Calculated properties

anisotropic Eliashberg theory in PBEsol gives PdSn2 (Fm-3m) a superconducting temperature by anisotropic Eliashberg theory of 0.3 K. In the lab, PdSn2 (phase not stated) shows a superconducting temperature of 3.34 K.